Simulation summary

DFT-HSE06 gives orthorhombic RbGdMo$_2$O$_8$ (rubidium gadolinium molybdenum oxide) in Pbcn, #60 a calculated smallest direct gap of 5.10 eV.
DFT-r2SCAN predicts that the (11$\bar{2}$0) surface plane of hexagonal Zr$_5$Sn$_3$N (zirconium tin nitride) in P6$_3$/mcm, #193 has a WF of 4.45 eV.
DFT-r2SCAN predicts that monoclinic Cu$_2$HgSiTe$_2$S$_2$(101) surface in C2, #5 has a surface energy per unit area of 0.34 J m-2.
When Sr2GeSe4 (Ama2) is measured, the density is 4.66 g/cm³ (orthorhombic, calculated from lattice parameters). r2SCAN+rVV10 predicts that gamma-Sr$_2$GeSe$_4$ has a density of 4.64 g/cm³, a formation energy ΔE$_{cp}$ relative to the most competing phases of -12 meV per atom and an E$_{coh}$ of 4.18 eV/atom.
DFT-r2SCAN gives the (100) surface plane of tetragonal Ta$_4$NiB (tantalum nickel boride) in P4/nbm, #125 (nonmagnetic calculation) a WF of 4.11 eV.
DFT-r2SCAN gives hexagonal Ti$_6$Si$_2$B(11$\bar{2}$0) surface in P$\bar{6}$2m, #189 a surface energy per unit area of 2.40 J m-2.
r2SCAN+U gives triclinic Zr$_2$MoO$_6$ (zirconium molybdenum oxide) in P$\bar{1}$, #2 (remark: the magnetic order is undecided) a largest atomic magnetic moment of 1.15 μ_B, a saturation magnetic polarisation J$_s$ of 0.23 T and a ferromagnetic stabilization energy relative to the lowest competing magnetic order of 0.0 meV per magnetic atom.
r2SCAN+U gives DyCrO4 in I41/amd (remark: 4f moments left out) a magnetic moment of 0.17 μB/atom.
r2SCAN+U predicts that Rb2MnV2O7 in P42/mnm has a V/N of 18.2 Å³/atom.
DFT-r2SCAN predicts that tetragonal intermetallic Sc$_2$Pd$_2$In in P4$_2$/mnm, #136 has a density of 7.31 g/cm³, a formation energy ΔE$_{cp}$ relative to the most competing phases of -15 meV per atom, an E$_{coh}$ of 4.60 eV/atom and a total DOS at the Fermi energy of 0.48 per eV per atom.
PET-MAD, by classical dynamics predicts that FeB-type TiSi in Pnma, #62 (element: Ti, temperature: 1200, vacancies: 2) (remark: an upper limit) has a log10 of the Ti tracer diffusion coefficient (or its upper bound) at 1200 K with 2% Ti vacancies, from MD with a universal interatomic potential of -8.38 cm²/s.
DFT-r2SCAN gives tetragonal SmPt3B in P4mm, tetragonal a V/N of 16.1 Å³/atom.
r2SCAN with spin-orbit coupling predicts that orthorhombic SrPb$_3$S$_4$ (strontium lead sulfide) in Cmmm, #65 has an E$_{inv}$ (r2SCAN, negative for inverted bands) of 0.33 eV.
r2SCAN+rVV10 predicts that rhombohedral Sc$_2$SbTe in R$\bar{3}$m, #166 has a B$_0$ of 70 GPa.
DFT-r2SCAN predicts that Hf8BC7 in Fm-3m (no spin) has a density of 12.50 g/cm³, an E$_{coh}$ of 7.90 eV/atom and a total DOS at the Fermi energy of 0.18 per eV per atom.
DFT-r2SCAN predicts that monoclinic intermetallic Ni$_6$Zn$_5$Al in P2/m, #10 has a density of 8.43 g/cm³, a formation energy ΔE$_{cp}$ relative to the most competing phases of 0 meV per atom, an E$_{coh}$ of 3.56 eV/atom and a total DOS at the Fermi energy of 0.29 per eV per atom.
DFT-r2SCAN predicts that Mg2Ga2Se5 in P-3m1 has a magnetic moment of 0.00 μB/atom.
HSEsol gives rhombohedral InNbO$_3$ (indium niobium oxide) in R$\bar{3}$, #148 a V/N of 17.2 Å³/atom.
DFT-r2SCAN predicts that cubic CaY$_2$O$_4$ (calcium yttrium oxide) in Fd$\bar{3}$m, #227 has an electronic dielectric constant of 3.47, a lowest optical phonon frequency at Γ of 94 1/cm and a highest Γ-point phonon frequency including LO–TO splitting of 588 1/cm.
DFT-r2SCAN predicts that an interstitial C atom (C$_{\mathrm{i}}$) in tetragonal Y$_4$HfN$_5$ (yttrium hafnium nitride) in I4/m, #87 has a binding energy E$_b$ of one inserted C atom of -2.03 eV, an excess volume of the cell with one added C atom over the pristine cell of 13.9 Å3 and a change in the cell's net magnetic moment due to a single carbon interstitial of 0.00 μ_B.
r2SCAN+U predicts that orthorhombic FeGa$_7$Mo$_8$O$_{32}$ (iron gallium molybdenum oxide) in Fmm2, #42 has a magnetic moment of 0.00 μB/atom.
the RPA on formation and cohesion (on r2SCAN's orbitals) predicts that monoclinic Sc$_6$TeSe$_5$ in C2/m, #12 has a RPA formation energy of -1.65 eV/atom and a RPA atomization energy per atom of 4.80 eV/atom.
DFT-r2SCAN predicts that a neutral missing N atom (VN) in orthorhombic Ho$_3$ZrN$_4$ (holmium zirconium nitride) in Cmmm, #65 (at the N-rich extreme) has a defect formation enthalpy ΔH$_f$ of 4.37 eV.
In experiments on Al2Si2O7 (metakaolinite), the density is 2.6 g/cm³ (298 K). r2SCAN+rVV10 predicts that Al2Si2O7 in P21/c has a density of 3.25 g/cm³, a formation energy ΔE$_{cp}$ relative to the most competing phases of 42 meV per atom and an E$_{coh}$ of 6.52 eV/atom.
DFT-r2SCAN gives rhombohedral Hf$_4$C$_3$ (hafnium carbide) in R$\bar{3}$m, #166 a magnetic moment of 0.00 μB/atom.
DFT-r2SCAN predicts that a dilute Al solute in Ti3P-type Nb3Si in P42/n has a ΔH$_{sol}$(Al on Si site) of -0.43 eV, a solution energy of Al on the Si site at saturation of 0.66 eV, a volume change per Al atom substituting for Si of 3.0 Å3 and an E$_b$(Al_Si–vacancy) of 0.07 eV.
r2SCANh gives tetragonal zircon BiVO4 in I41/amd a magnetic moment of 0.00 μB/atom.
DFT-HSE06 predicts that tetragonal NaCuTe (sodium copper telluride) in P4/nmm, #129 has a calculated energy band gap of 1.64 eV.
DFT-r2SCAN predicts that Cu3SbS4 in P-43m has a magnetic moment of 0.00 μB/atom.
Measurements on AlTaO4 (alumotantite, Pbcn) find a density of 7.47 g/cm³. DFT-r2SCAN predicts that AlTaO4 in I41md has a density of 7.30 g/cm³, a formation energy ΔE$_{cp}$ relative to the most competing phases of 42 meV per atom and an E$_{coh}$ of 6.99 eV/atom.
r2SCAN+rVV10 predicts that cubic CuIn$_5$S$_8$ (copper indium sulfide) in F$\bar{4}$3m, #216 has an E$_{form}$ of -0.75 eV/atom.
DFT-r2SCAN gives γ-TiAl(100) surface a surface energy per unit area of 2.08 J m-2.